ωB97M-V/SMD//B3LYP-D4 with 12 explicit outer waters run on exchange equilibrium [TiO(OH)4]^2- + C6H5NO2 <=> [TiO(C6H4NO2)(OH)3]^2- + H2O in aqueous medium, ligand, in any protonation state: picolinate (remark: not checked against measurements, and ωB97M-V/SMD's mean absolute error on binding constants is 2.5 log units) finished: log10 of the equilibrium constant at 25 °C = 6.4, standard Gibbs energy of reaction at 25 °C = -36.8 kJ/mol
LC-ωPBE-D3(BJ)/SMD//B3LYP-D4 with no outer waters run on the aqueous equilibrium [TiO(OH)4]²⁻ + C3H6O3 ⇌ [TiO(C3H4O3)(OH)2]²⁻ + 2 H2O, ligand, in any protonation state: L-lactate (remark: not checked against measurements, and ωB97M-V/SMD's mean absolute error on binding constants is 9.3 log units) finished: log10 of the equilibrium constant at 25 °C = 16.3
ωB97M-V/SMD//B3LYP-D4 with 12 explicit outer waters plus a DLPNO-CCSD(T) correction found without them run on reaction [TiO(OH)4]²⁻ + C2H6O2 ⇌ [TiO(C2H4O2)(OH)2]²⁻ + 2 H2O in aqueous solution, ligand, in any protonation state: ethylene glycol (remark: not checked against measurements, and ωB97M-V/SMD's mean absolute error on binding constants is 2.5 log units) finished: log10 of the equilibrium constant at 25 °C = 5.0
ωB97M-V/C-PCM//B3LYP-D4 with no outer waters and a literature proton hydration energy run on aqueous equilibrium [Zr(OH)4(H2O)2] + H3P2O7⁻ + H⁺ ⇌ [Zr(P2O7)(H2O)6], ligand, in any protonation state: pyrophosphate (remark: not checked against measurements, and ωB97M-V/SMD's mean absolute error on binding constants is 9.3 log units) finished: log10 of the equilibrium constant at 25 °C = 10.0
ωB97M-V/SMD//B3LYP-D4 with no outer waters run on aqueous-phase ligand exchange between [ReO3(OH)(H2O)] and C2H4O2 yielding [ReO3(C2H4O2)(OH)] + H2O, ligand, in any protonation state: acetate (remark: not checked against measurements, and ωB97M-V/SMD's mean absolute error on binding constants is 9.3 log units) finished: log10 of the equilibrium constant at 25 °C = -1.9, standard Gibbs energy of reaction at 25 °C = 10.8 kJ/mol
ωB97M-V/SMD//B3LYP-D4 with 12 explicit outer waters run on conversion of [Ge(OH)5]⁻ by C4H6O5 into [Ge(C4H4O5)(OH)3]⁻ plus 2 H2O in aqueous solution, ligand, in any protonation state: L-malate (remark: not checked against measurements, and ωB97M-V/SMD's mean absolute error on binding constants is 2.5 log units) finished: log10 of the equilibrium constant at 25 °C = 7.5, standard Gibbs energy of reaction at 25 °C = -42.9 kJ/mol
PBE0-D3(BJ)/SMD//B3LYP-D4 with no outer waters run on reaction [Hf(OH)2(H2O)6]²⁺ + C9H7NO ⇌ [Hf(C9H6NO)(OH)(H2O)5]²⁺ + 2 H2O in aqueous solution, ligand, in any protonation state: 8-hydroxyquinolinate (remark: not checked against measurements, and ωB97M-V/SMD's mean absolute error on binding constants is 9.3 log units) finished: log10 of the equilibrium constant at 25 °C = 7.7
ωB97M-V/C-PCM//B3LYP-D4 with no outer waters run on the aqueous equilibrium [Ge(C6H4O2)(OH)4]²⁻ + C6H6O2 ⇌ [Ge(C6H4O2)2(OH)2]²⁻ + 2 H2O, ligand, in any protonation state: catecholate (remark: not checked against measurements, and ωB97M-V/SMD's mean absolute error on binding constants is 9.3 log units) finished: log10 of the equilibrium constant at 25 °C = 12.6
LC-ωPBE-D3(BJ)/SMD//B3LYP-D4 with no outer waters run on reaction [Zr(OH)2(H2O)6]²⁺ + C7H6O3 ⇌ [Zr(C7H4O3)(H2O)6]²⁺ + 2 H2O in aqueous solution, ligand, in any protonation state: salicylate (remark: not checked against measurements, and ωB97M-V/SMD's mean absolute error on binding constants is 9.3 log units) finished: log10 of the equilibrium constant at 25 °C = 5.8
ωB97M-V/SMD//B3LYP-D4 with no outer waters run on aqueous-phase ligand exchange between [As(H2PO4)(OH)2] and H3PO4 yielding [As(H2PO4)2(OH)] + H2O, ligand, in any protonation state: phosphate (remark: not checked against measurements, and ωB97M-V/SMD's mean absolute error on binding constants is 9.3 log units) finished: log10 of the equilibrium constant at 25 °C = 0.5, standard Gibbs energy of reaction at 25 °C = -2.9 kJ/mol
PBE0-D3(BJ)/SMD//B3LYP-D4 with 12 explicit outer waters run on aqueous-phase addition reaction [WO4]²⁻ + C9H7NO → [WO3(C9H6NO)(OH)]²⁻, ligand, in any protonation state: 8-hydroxyquinolinate (remark: not checked against measurements, and ωB97M-V/SMD's mean absolute error on binding constants is 2.5 log units) finished: log10 of the equilibrium constant at 25 °C = 2.5
PBE0-D3(BJ)/SMD//B3LYP-D4 with 12 explicit outer waters run on aqueous equilibrium [Ge(HPO4)(OH)3]⁻ + H3PO4 + H2O ⇌ [Ge(H2PO4)2(OH)3(H2O)]⁻, ligand, in any protonation state: phosphate (remark: not checked against measurements, and ωB97M-V/SMD's mean absolute error on binding constants is 2.5 log units) finished: log10 of the equilibrium constant at 25 °C = 3.2
r2SCAN-D4/SMD//B3LYP-D4 with 12 explicit outer waters run on reaction [Hf(OH)2(H2O)6]²⁺ + C3H6O3 ⇌ [Hf(C3H4O3)(H2O)6]²⁺ + 2 H2O in aqueous solution, ligand, in any protonation state: L-lactate (remark: not checked against measurements, and ωB97M-V/SMD's mean absolute error on binding constants is 2.5 log units) finished: log10 of the equilibrium constant at 25 °C = 9.0
ωB97M-V/SMD//B3LYP-D4 with no outer waters and a literature proton hydration energy run on the aqueous equilibrium [NbO(OH)3(H2O)2] + Br⁻ + H⁺ ⇌ [NbOBr(OH)2(H2O)2] + H2O (remark: not checked against measurements, and ωB97M-V/SMD's mean absolute error on binding constants is 9.3 log units) finished: log10 of the equilibrium constant at 25 °C = 2.8, standard Gibbs energy of reaction at 25 °C = -15.9 kJ/mol
LC-ωPBE-D3(BJ)/SMD//B3LYP-D4 with no outer waters run on aqueous equilibrium [MoO3(HPO4)]²⁻ + H3PO4 + H2O ⇌ [MoO2(HPO4)(H2PO4)(OH)(H2O)]²⁻, ligand, in any protonation state: phosphate (remark: not checked against measurements, and ωB97M-V/SMD's mean absolute error on binding constants is 9.3 log units) finished: log10 of the equilibrium constant at 25 °C = 4.0
r2SCAN-D4/SMD//B3LYP-D4 with no outer waters run on aqueous-phase ligand exchange between [As(C2H4NO2)(OH)2] and C2H5NO2 yielding [As(C2H4NO2)2(OH)] + H2O, ligand, in any protonation state: glycinate (remark: not checked against measurements, and ωB97M-V/SMD's mean absolute error on binding constants is 9.3 log units) finished: log10 of the equilibrium constant at 25 °C = -3.5
ωB97M-V/C-PCM//B3LYP-D4 with no outer waters run on reaction [Zr(OH)2(H2O)6]²⁺ + C2H5NO2 ⇌ [Zr(C2H4NO2)(OH)(H2O)4]²⁺ + 3 H2O in aqueous solution, ligand, in any protonation state: acetohydroxamate (remark: not checked against measurements, and ωB97M-V/SMD's mean absolute error on binding constants is 9.3 log units) finished: log10 of the equilibrium constant at 25 °C = 12.3
PBE0-D3(BJ)/SMD//B3LYP-D4 with 12 explicit outer waters run on the aqueous equilibrium [Ge(C2H4NO2)(OH)5]²⁻ + C2H5NO2 ⇌ [Ge(C2H4NO2)2(OH)4]²⁻ + H2O, ligand, in any protonation state: glycinate (remark: not checked against measurements, and ωB97M-V/SMD's mean absolute error on binding constants is 2.5 log units) finished: log10 of the equilibrium constant at 25 °C = -2.0
LC-ωPBE-D3(BJ)/SMD//B3LYP-D4 with no outer waters run on aqueous-phase ligand exchange between [WO(C6H4O2)(C6H5O2)(OH)] and C6H6O2 yielding [WO(C6H4O2)(C6H5O2)2] + H2O, ligand, in any protonation state: catecholate (remark: not checked against measurements, and ωB97M-V/SMD's mean absolute error on binding constants is 9.3 log units) finished: log10 of the equilibrium constant at 25 °C = -1.2
r2SCAN-D4/SMD//B3LYP-D4 with no outer waters run on aqueous-phase ligand exchange between [MoO(OH)3(H2O)] and C2H8O7P2 yielding [MoO(C2H6O7P2)(OH)(H2O)2] + H2O, ligand, in any protonation state: 1-hydroxyethane-1,1-diphosphonate (remark: not checked against measurements, and ωB97M-V/SMD's mean absolute error on binding constants is 9.3 log units) finished: log10 of the equilibrium constant at 25 °C = 8.7
r2SCAN-D4/SMD//B3LYP-D4 with no outer waters run on complexation of aqueous Mo(OH)4(H2O)2 by C2H5NO2 to form Mo(C2H4NO2)(OH)3(H2O) plus 2 H2O, ligand, in any protonation state: glycinate (remark: not checked against measurements, and ωB97M-V/SMD's mean absolute error on binding constants is 9.3 log units) finished: log10 of the equilibrium constant at 25 °C = 7.9
ωB97M-V/SMD//B3LYP-D4 with no outer waters run on aqueous-phase ligand exchange between [CrO2(OH)2] and C2H5NO2 yielding [CrO3(C2H5NO2)] + H2O, ligand, in any protonation state: glycinate (remark: not checked against measurements, and ωB97M-V/SMD's mean absolute error on binding constants is 9.3 log units) finished: log10 of the equilibrium constant at 25 °C = 2.8, standard Gibbs energy of reaction at 25 °C = -15.7 kJ/mol
r2SCAN-D4/SMD//B3LYP-D4 with 12 explicit outer waters run on the aqueous equilibrium [Hf(OH)2(H2O)6]²⁺ + C6H6O3 ⇌ [Hf(C6H5O3)(OH)(H2O)4]²⁺ + 3 H2O, ligand, in any protonation state: maltolate (remark: not checked against measurements, and ωB97M-V/SMD's mean absolute error on binding constants is 2.5 log units) finished: log10 of the equilibrium constant at 25 °C = 11.2
PBE0-D3(BJ)/SMD//B3LYP-D4 with 12 explicit outer waters run on exchange equilibrium [Hf(H3SiO4)(OH)5]^2- + H4SiO4 <=> [Hf(H3SiO4)2(OH)4]^2- + H2O in aqueous medium, ligand, in any protonation state: silicate (remark: not checked against measurements, and ωB97M-V/SMD's mean absolute error on binding constants is 2.5 log units) finished: log10 of the equilibrium constant at 25 °C = 4.8